Computed values

| Formula | Symmetry | Method | Remark | Result |
|---|---|---|---|---|
| Ir(111)/HfGeO4(001) interface | - | r²SCAN+rVV10 | this method failed a lab check: a work of adhesion's change between two substrates | work of separation W_sep 1.45 J/m²; effective work of adhesion min(W_sep, 2γ_metal) 1.45 J/m²; contact angle 120 ° |
| ZrSe2(0001) [P-3m1] grown on InSb(110) [F-43m] | - | r²SCAN+rVV10 | - | work of separation W_sep 0.230 J/m²; smallest cross-interface atomic separation 3.28 Å; interfacial dipole energy 0.623 eV |
| P63/mmc Zr2InN(0001) on P63/mmc MoS2(0001) | - | r²SCAN+rVV10 | this method failed a lab check: work of separation | work of separation W_sep 2.79 J/m² |
| Mg3Nb6O11(11-20) [P-3m1] grown on BaSnO3(110) [Pm-3m], lattice match 2 | - | r²SCAN+rVV10 | - | work of separation W_sep 2.69 J/m²; smallest cross-interface atomic separation 2.05 Å; interfacial dipole energy -0.674 eV |
| Ir(001)/baddeleyite-structured HfO2(111) interface | - | r²SCAN+rVV10 with HSE06 band edges | - | Schottky barrier Φ_n 2.33 eV |
| LaInO | P4/nmm, tetragonal | DFT-r2SCAN | - | compression modulus 57 GPa |
| InxGa1−xAs (x = 0.625)/In0.3125Al0.375Ga0.3125As heterostructure grown on InP(001) | - | HSE06 + SOC | - | ΔE_c (In0.3125Al0.375Ga0.3125As relative to In0.625Ga0.375As) 0.476 eV; ΔE_v (In0.625Ga0.375As relative to In0.3125Al0.375Ga0.3125As) 0.172 eV; calculated bandgap of In0.625Ga0.375As 0.536 eV; calculated bandgap of In0.3125Al0.375Ga0.3125As 1.18 eV |
| Nb2Se9(010) [P-1] grown on Ga2O3(100) [C2/m] | - | r²SCAN+rVV10 | - | work of separation W_sep 0.301 J/m²; smallest cross-interface atomic separation 2.58 Å; interfacial dipole energy -0.485 eV |
| Rh(111) on Li-ended LiAlO2(101) (γ-LiAlO2 structure) | - | r²SCAN+rVV10 with HSE06 band edges | - | Schottky barrier Φ_n 3.12 eV |
| Ba3La4O9 | R3 | DFT-r2SCAN | - | compression modulus 94 GPa |
| Ca2SnO4(101) [Pbam]/GaP(110) [F-43m] | - | r²SCAN+rVV10 with HSE06 band edges | - | ΔE_v (Ca2SnO4 relative to GaP) -2.20 eV; ΔE_c (Ca2SnO4 relative to GaP) 0.0647 eV |
| Sn(100) [I41/amd] grown on Ba5Ta4O15(0001) [P-3m1] | - | r²SCAN+rVV10 | this method failed a lab check: work of separation | work of separation W_sep 0.405 J/m² |